First-principles data

Compound, System, Functional, Remark, IAO atomic charge of nitrogen in the electronic ground state [e]
slab of Al₀.₂₅Ga₀.₇₅N with Si₃N₄-covered polar faces, N atom (bonded to 3 Si at 1.73 to 1.86 Å; 3.0 Å from the defect's centre; 3.9 Å into the amorphous Si3N4 from the interface at the N face (000-1) of Al0.25Ga0.75N) at an N vacancy (charge +2; spin moment 1 μB; 1.8 Å into the amorphous Si3N4 from the interface at the N face (000-1) of Al0.25Ga0.75N) in a stack, HSE06 hybrid DFT, one small model of the interface, -1.03
Si₃N₄/Si(001) interface, N atom (bonded to 4 Si at 1.78 to 1.98 Å; 3.0 Å from the defect's centre; 1.8 Å into the amorphous Si3N4 from the interface) at an N vacancy (charge 0; spin moment 1 μB; 3.3 Å into the amorphous Si3N4 from the interface) in a stack, HSE06 hybrid DFT, one small model of the interface, -0.98